DFT results

1. Ge4Mn6ScSn2 [No. 191]: r2SCAN Sc 3d partial density of states at the Fermi level per eV per Sc atom 0.38, Mn 3d partial density of states at the Fermi level per eV per Mn atom 0.51, Sn 5s partial density of states at the Fermi level per eV per Sn atom 0.011, Sn 5p partial density of states at the Fermi level per eV per Sn atom 0.23, Ge 4s partial density of states at the Fermi level per eV per Ge atom 0.024, Ge 4p partial density of states at the Fermi level per eV per Ge atom 0.14
2. HgReTi2 [No. 123]: r2SCAN Ti 3d partial density of states at the Fermi level per eV per Ti atom 1.05, Re 5d partial density of states at the Fermi level per eV per Re atom 0.15, Hg 5d partial density of states at the Fermi level per eV per Hg atom 0.045
3. Cu6InZn5 [No. 65]: r2SCAN Cu 3d partial density of states at the Fermi level per eV per Cu atom 0.065, Zn 3d partial density of states at the Fermi level per eV per Zn atom 0.007, In 5s partial density of states at the Fermi level per eV per In atom 0.059, In 5p partial density of states at the Fermi level per eV per In atom 0.39
4. BiGa3La2Pt4 [No. 115]: r2SCAN La 5d partial density of states at the Fermi level per eV per La atom 0.69, La 4f partial density of states at the Fermi level per eV per La atom 0.076, Pt 5d partial density of states at the Fermi level per eV per Pt atom 0.30, Ga 4s partial density of states at the Fermi level per eV per Ga atom 0.079, Ga 4p partial density of states at the Fermi level per eV per Ga atom 0.44, Bi 6s partial density of states at the Fermi level per eV per Bi atom 0.046
5. CuScY2 [No. 99]: r2SCAN Y 4d partial density of states at the Fermi level per eV per Y atom 1.06, Sc 3d partial density of states at the Fermi level per eV per Sc atom 0.83, Cu 3d partial density of states at the Fermi level per eV per Cu atom 0.11
6. CeGaPt2Si [No. 129]: r2SCAN Ce 5d partial density of states at the Fermi level per eV per Ce atom 0.60, Ce 4f partial density of states at the Fermi level per eV per Ce atom 0.87, Pt 5d partial density of states at the Fermi level per eV per Pt atom 0.30, Ga 4s partial density of states at the Fermi level per eV per Ga atom 0.023, Ga 4p partial density of states at the Fermi level per eV per Ga atom 0.36, Si 3p partial density of states at the Fermi level per eV per Si atom 0.39
7. MnRu5Al6 [Cmmm]: r2SCAN Mn 3d partial density of states at the Fermi level per eV per Mn atom 0.30, Ru 4d partial density of states at the Fermi level per eV per Ru atom 0.64, Al 3p partial density of states at the Fermi level per eV per Al atom 0.16
8. CaGa2MgPt2 [No. 164]: r2SCAN Ca 3d partial density of states at the Fermi level per eV per Ca atom 0.28, Pt 5d partial density of states at the Fermi level per eV per Pt atom 0.26, Ga 4s partial density of states at the Fermi level per eV per Ga atom 0.074, Ga 4p partial density of states at the Fermi level per eV per Ga atom 0.61
9. As2MnPd8 [No. 8]: r2SCAN Mn 3d partial density of states at the Fermi level per eV per Mn atom 0.16, Pd 4d partial density of states at the Fermi level per eV per Pd atom 0.28, As 4s partial density of states at the Fermi level per eV per As atom 0.10, As 4p partial density of states at the Fermi level per eV per As atom 0.38
10. CuIr3 [No. 12]: r2SCAN Ir 5d partial density of states at the Fermi level per eV per Ir atom 0.75, Cu 3d partial density of states at the Fermi level per eV per Cu atom 0.29
11. CuPt2Zn [No. 225]: r2SCAN Pt 5d partial density of states at the Fermi level per eV per Pt atom 0.10, Cu 3d partial density of states at the Fermi level per eV per Cu atom 0.13, Zn 3d partial density of states at the Fermi level per eV per Zn atom 0.008
12. TiTa2Ir [P42/mmc]: r2SCAN Ti 3d partial density of states at the Fermi level per eV per Ti atom 0.62, Ta 5d partial density of states at the Fermi level per eV per Ta atom 0.51, Ir 5d partial density of states at the Fermi level per eV per Ir atom 0.30
13. RuY4Zn [No. 15]: r2SCAN Y 4d partial density of states at the Fermi level per eV per Y atom 0.89, Ru 4d partial density of states at the Fermi level per eV per Ru atom 0.33, Zn 3d partial density of states at the Fermi level per eV per Zn atom 0.012
14. CaGa5Ni2 [No. 71]: r2SCAN Ca 3d partial density of states at the Fermi level per eV per Ca atom 0.18, Ni 3d partial density of states at the Fermi level per eV per Ni atom 0.31, Ga 4s partial density of states at the Fermi level per eV per Ga atom 0.034, Ga 4p partial density of states at the Fermi level per eV per Ga atom 0.20
15. Ti2Co2Au [P4/mbm]: r2SCAN Ti 3d partial density of states at the Fermi level per eV per Ti atom 0.70, Co 3d partial density of states at the Fermi level per eV per Co atom 0.47, Au 5d partial density of states at the Fermi level per eV per Au atom 0.053
16. TiW [No. 51]: r2SCAN Ti 3d partial density of states at the Fermi level per eV per Ti atom 1.12, W 5d partial density of states at the Fermi level per eV per W atom 0.72
17. RhRuSnTi [No. 216]: r2SCAN Ti 3d partial density of states at the Fermi level per eV per Ti atom 0.58, Ru 4d partial density of states at the Fermi level per eV per Ru atom 0.48, Rh 4d partial density of states at the Fermi level per eV per Rh atom 0.45, Sn 5s partial density of states at the Fermi level per eV per Sn atom 0.022, Sn 5p partial density of states at the Fermi level per eV per Sn atom 0.24
18. Ag2Al5Sr [No. 71]: r2SCAN Sr 4d partial density of states at the Fermi level per eV per Sr atom 0.25, Ag 4d partial density of states at the Fermi level per eV per Ag atom 0.047, Al 3p partial density of states at the Fermi level per eV per Al atom 0.25
19. La3SSb2 [No. 70]: r2SCAN+rVV10 La 5d partial density of states at the Fermi level per eV per La atom 0.49, La 4f partial density of states at the Fermi level per eV per La atom 0.082, Sb 5s partial density of states at the Fermi level per eV per Sb atom 0.002, Sb 5p partial density of states at the Fermi level per eV per Sb atom 0.088, S 3p partial density of states at the Fermi level per eV per S atom 0.040
20. Ba3Rh2Zn4 [No. 12]: r2SCAN Ba 5d partial density of states at the Fermi level per eV per Ba atom 0.75, Rh 4d partial density of states at the Fermi level per eV per Rh atom 0.41, Zn 3d partial density of states at the Fermi level per eV per Zn atom 0.008
21. DyMgPd [P-62m]: r2SCAN Dy 5d partial density of states at the Fermi level per eV per Dy atom 1.37, Pd 4d partial density of states at the Fermi level per eV per Pd atom 0.15
22. Mg2Co2Al [Immm]: r2SCAN Co 3d partial density of states at the Fermi level per eV per Co atom 0.48, Al 3p partial density of states at the Fermi level per eV per Al atom 0.41
23. Al2Au4Zr3 [No. 12]: r2SCAN Zr 4d partial density of states at the Fermi level per eV per Zr atom 0.73, Au 5d partial density of states at the Fermi level per eV per Au atom 0.10, Al 3p partial density of states at the Fermi level per eV per Al atom 0.34
24. B4Nb5Ru10Ti [No. 83]: r2SCAN Ti 3d partial density of states at the Fermi level per eV per Ti atom 0.17, Nb 4d partial density of states at the Fermi level per eV per Nb atom 0.41, Ru 4d partial density of states at the Fermi level per eV per Ru atom 0.20, B 2p partial density of states at the Fermi level per eV per B atom 0.063